Computed values

optB86b-vdW gives monoclinic In₃Bi₂SbS₆ (No. 8) (remark: doubtful: it includes the strain energy of another functional's geometry) an excess enthalpy over a mechanical mixture of R3m InBiS₂ and R3m InSbS₂ of 2.882 meV per atom.